According to a search for hops corrected in HSE06 (with a learned potential, which alone relaxed some or all structures), MnNiTb2O6 (P21/c) has a HSE06 diffusion barrier for interstitial copper along the most favourable path of 0.77 eV.

According to HSE06 (on a learned potential's structures, which DFT didn't relax again where its forces were small, with any size correction from that potential's own relaxations, and in HSE06's lattice), LiGeTaO5 (C2/c) has a HSE06 diffusion barrier for interstitial copper along the most favourable path of 0.351 eV.

At the a search for hops corrected in HSE06 (with a learned potential, which alone relaxed some or all structures) level, alpha-quartz GeO2 shows a HSE06 diffusion barrier for interstitial copper along the most favourable path of 0.139 eV.

At the a search for hops corrected in HSE06 (with a learned potential, which alone relaxed some or all structures) level, PtCa4O6 (R-3c) (ion: Cu, by: interstitial, directions: 1) shows a HSE06 diffusion barrier for interstitial copper along the most favourable path of 0.488 eV.

At the a search for hops corrected in HSE06 (with a learned potential, which alone relaxed some or all structures) level, TaLiO2 (P63/mmc) shows a HSE06 diffusion barrier for interstitial copper along the most favourable path of 0.098 eV.

At the a search for hops corrected in HSE06 (with a learned potential, which alone relaxed some or all structures) level, AlInO3 (P63/mmc) shows a HSE06 diffusion barrier for interstitial copper along the most favourable path of 3.119 eV.

At the a search for hops corrected in HSE06 (with a learned potential, which alone relaxed some or all structures) level, Y2Ge2O7 (C2/m) (remark: here with no correction for the supercell's size) shows a HSE06 diffusion barrier for interstitial copper along the most favourable path of 0.381 eV.

According to a search for hops corrected in HSE06 (with a learned potential, which alone relaxed some or all structures), Nb2Cd2O7 (Fd-3m) has a HSE06 diffusion barrier for interstitial copper along the most favourable path of 1.671 eV.